Calculated properties

With RPBE on r2SCAN geometries, we obtain for Al substituting for Ag at the unstable stacking fault for 1/6[11-2] slip on (111) in metallic silver in Fm-3m (remark: not checked against measurements) an E$_{seg}$ at the site nearest the fault plane, negative for binding of 0.001 eV and a segregation energy at the lowest-energy site near the fault (negative = bound) of 0.004 eV.
With RPBE on r2SCAN geometries, we obtain for Sc substituting for Ru at the (111) coherent twin boundary in elemental ruthenium in Fm-3m (remark: not checked against measurements; the reference site may not be converged) an E$_{seg}$ at the site nearest the fault plane, negative for binding of 0.214 eV and a segregation energy at the lowest-energy site near the fault (negative = bound) of -0.109 eV.
With HSE06 on r2SCAN geometries, we obtain for Ca substituting for Ga at the I1 intrinsic stacking fault on (0001) in gallium mononitride in P6$_{3}$mc (charge -1) (remark: not checked against measurements) a dopant segregation energy at the site closest to the fault plane, taken from the side of the polar fault with the lower dopant energy, negative values meaning segregation is favored of 0.073 eV and a dopant segregation energy at the most favorable site near the fault, taken from the side of the polar fault with the lower dopant energy, negative values meaning segregation is favored of -0.002 eV.
With RPBE on r2SCAN geometries, we obtain for W on Ti's site at the stacking fault on (001) in TiSi2 in Fddd (with a shift of 1/4[110], axes b < a < c) (remark: not checked against measurements) an E$_{seg}$ at the site nearest the fault plane, negative for binding of -0.082 eV.